SnSi6Ge5 [P1] / PBEsol (remark: doubtful: the gap is so narrow that the bands may be inverted) / average electron effective mass 0.11 m_0
monoclinic Te2AsPS [C2/m] / HSE06+D3(BJ) / average electron effective mass 0.14 m_0